At the HSE06+rVV10 on r²SCAN+rVV10 geometries level, Ca adatom on free-standing 1L 1H-WS<sub>2</sub> with one top-face S atom exchanged for O (remark: not checked against measurements; assumes that the spin changes freely) shows a through-sheet diffusion barrier from above, starting at the landing site of 7.03 eV and a crossing barrier from the lower face to the upper face, with the landed adatom as initial state of 6.28 eV.
According to LAK on r²SCAN geometries, an O atom (bonded to 1 In and 3 Zn; to 4 Zn without the defect; 2.21 Å from the defect) at an O vacancy (charge +2; the missing O was bonded to 4 Zn; nearest metals Zn at 2.2 Å, Zn at 2.2 Å, Zn at 2.3 Å, Zn at 2.6 Å and In at 2.9 Å) in amorphous In-Zn-O with In:Zn = 1:5 (remark: such values missed their lab check; a learned potential made the glass; the sign means little, as η is near 1) has a ¹⁷O C_Q of 1.72 MHz.
At the PBE0-D3(BJ)/SMD//B3LYP-D4 level, the aqueous cleavage of the Si-N bond of Si(NH2)F2-N(SiH3)2 (a cluster model of silicon nitride) by HF with HCl (3 further explicit waters, etchant at 1 mol/L, its parts already together, associative path) (remark: this method missed its lab check; in ωB97M-V/SMD it lies below a neighboring minimum, so is no barrier from that side) shows a first transition-state free energy with respect to infinitely separated reactants (silicon–fluorine bond formation and hydrogen transfer, 25 °C) of 19.8 kJ/mol and a Gibbs free energy of TS3 (H transfer) relative to the separated reactants at 25 °C of -32.5 kJ/mol.
At the r²SCAN level, an O atom (bonded to 2 In and 1 Ga; 3.83 Å from the defect) at interstitial H (charge -1; as H on metal; nearest metals Ga at 1.8 Å, In at 1.9 Å, In at 3.0 Å, In at 3.6 Å and In at 3.7 Å) in amorphous In-Ga-O with In:Ga = 1:1 (remark: such values missed their lab check; a learned potential made the glass; usually not the lowest form at this charge; includes a lasting rearrangement of the glass) shows a ¹⁷O C_Q of -2.54 MHz and a η (EFG) of 0.80.